PBEsol gives the point defect Ta_{Si} in diamond cubic Si (No. 227) (charge -1, 2 unpaired electrons) (remark: from a small supercell, whose images affect the defect strongly) a Ta-Si bond length (4 nearest Si atoms) of 2.47 Å and a force constant k of the Ta–Si stretch (4 nearest Si atoms) of 10.2 eV/Å².